Calculated properties

- FeNiP2 [P21/m], wavelength: 633, thickness: 10: PBEsol mean absorption of a small sphere in water from 400 to 700 nm 11.7 μm² per μm³, mean absorption of a small sphere in water from 700 to 1350 nm 5.3 μm² per μm³, mean ε2 of the transitions between bands from 800 to 2500 nm 24.8